Simulation summary

r²SCAN+rVV10 with HSE06 band edges gives monoclinic Pd5B2(100) on an antifluorite K2Te(111) substrate (remark: this method failed a lab check: a barrier's change between two metals on one substrate) an n-SBH of 0.829 eV and a p-SBH of 1.95 eV.
DFT (r2SCAN) gives Nb3SnP2 (#187) (partner: Cu(111)) a W_adh with Cu(111) (DFT, r²SCAN) of 3.62 J m⁻² and a r2SCAN wetting ratio with Cu(111) of 1.16.
r²SCAN+rVV10 with HSE06 band edges gives trigonal MgI2(0001) deposited on TiO2(100) (P42/mnm) a valence band offset ΔEv (positive if lower in TiO2) of 1.62 eV and a conduction band offset ΔEc (positive if lower in TiO2) of 2.38 eV.
the RPA on formation and cohesion (on r²SCAN's orbitals) gives Ta2Cr3Ge (#194) a RPA formation energy of -0.30 eV atom⁻¹ and an atomisation energy per atom within the random phase approximation (RPA) of 5.45 eV atom⁻¹.
HSE06 + SOC gives the Sn0.0625Ge0.9375/Ge0.625Si0.375 heterojunction, coherently strained to (001)-oriented Ge0.625Si0.375 a conduction band offset ΔEc (positive if lower in Sn0.0625Ge0.9375) of -0.0803 eV, a valence band offset ΔEv (positive if lower in Ge0.625Si0.375) of 0.519 eV, a computed band gap Eg of Sn0.0625Ge0.9375 of 0.500 eV and a computed band gap Eg of Ge0.625Si0.375 of 0.938 eV.
r²SCAN+rVV10 with HSE06 band edges gives hexagonal PtSb(10-10) on a B1 MgO(100) substrate (remark: this method failed a lab check: a barrier's change between two metals on one substrate) an n-SBH of 4.62 eV and a p-SBH of 2.07 eV.
DFT (r2SCAN) predicts that Zr6CoGe2 (P-62m) has a largest atomic magnetic moment of 0.24 μ_B, a spontaneous magnetization of 0.06 T and a magnitude of the spin polarisation P at the Fermi energy of 12 %.
hybrid DFT (HSE06) gives Ge2Si2O7 (#15) a computed band gap Eg of 6.07 eV.
r²SCAN+rVV10 with HSE06 band edges gives C-type Lu2O3(110) deposited on cubic ZnSe(110) a valence band offset ΔEv (positive if lower in ZnSe) of -1.38 eV and a conduction band offset ΔEc (positive if lower in ZnSe) of 1.99 eV.
r²SCAN+rVV10 predicts that the cubic ZrN(100)/cubic GaN(100) interface (remark: this method failed a lab check: work of separation) has an ideal work of separation (W_sep) of 4.00 J m⁻².
r²SCAN+rVV10 predicts that the face-centered cubic Pd(111)/tetragonal CuAl2(110) interface has an ideal work of separation (W_sep) of 4.87 J m⁻², a shortest nearest-neighbor distance across the interface of 2.42 Å and a contact potential difference Φ(Pd) − Φ(CuAl2) of 0.779 eV.
When Ag on GaP is measured, the Schottky barrier for electrons is 1.2 eV (300 K, n-type). r²SCAN with HSE06 band edges predicts that Ag/GaP(110) (remark: this method failed a lab check: a barrier's change between two contacts on one III–V crystal; this method failed a lab check: a barrier's change between two nitrides or other such compounds on Si or Ge) has an n-SBH of 1.40 eV and a p-SBH of 0.834 eV.
DFT (r2SCAN) gives Sr3Sc2O6 (#139) a heat of formation of -3.37 eV atom⁻¹.
DFT (r2SCAN) predicts that MnFe4CoRh2 (#99) has a lattice mismatch strain on InP(001) (best symmetry-preserving match) of 0.7 %, a MCIA on InP(001) (mismatch ≤ 2%) of 17 Å², a lattice mismatch strain with InP(001) for the best simple match that retains symmetry of 0.7 % and a strain ε at the optimal simple lattice match with InP(001) of 0.7 %.
r²SCAN+rVV10 with HSE06 band edges gives cubic CuBr(110) deposited on monoclinic Cu2GeSe3(010) a valence band offset ΔEv (positive if lower in Cu2GeSe3) of -0.596 eV and a conduction band offset ΔEc (positive if lower in Cu2GeSe3) of 1.11 eV.
DFT (r2SCAN) predicts that Ni2Ge/InAs(001) has an interfacial energy γ of 1.03 J m⁻².
DFT (r2SCAN) gives Pt2Ge/InAlP2(001) an interfacial energy γ of 0.416 J m⁻².
r²SCAN+rVV10 with HSE06 band edges gives W(110) on HfO2(100) (polar orthorhombic hafnia structure) an n-SBH of 1.87 eV.
r²SCAN+rVV10 with HSE06 band edges gives P63mc AlN(0001)B on F-43m BP(111)A, fit 3 a valence band offset ΔEv (positive if lower in BP) of -3.96 eV and a conduction band offset ΔEc (positive if lower in BP) of -0.266 eV.
hybrid DFT (HSE06) gives Na7CuTa4Sb4O24 (#81) a computed Eg (direct) of 1.99 eV and a computed band gap including spin-orbit coupling of 1.92 eV.
r²SCAN+rVV10 with HSE06 band edges gives Cmcm TiSi2(010) on I-42d CuAlTe2(110) (remark: this method failed a lab check: a barrier's change between two metals on one substrate) an n-SBH of 1.35 eV and a p-SBH of 0.756 eV.
DFT (r2SCAN) gives Tl2Ge2O7 (Fd-3m) a G of 72 GPa and a modulus of elasticity in tension of 194 GPa.
r²SCAN+rVV10 gives the hexagonal Nb5N6(0001)/cubic Laves phase HfMo2(111) interface an ideal work of separation (W_sep) of 4.48 J m⁻², a shortest nearest-neighbor distance across the interface of 2.26 Å and a contact potential difference Φ(Nb5N6) − Φ(HfMo2) of 0.390 eV.
DFT (r2SCAN) predicts that PdSn4O10 (#31) has a heat of formation of -1.57 eV atom⁻¹.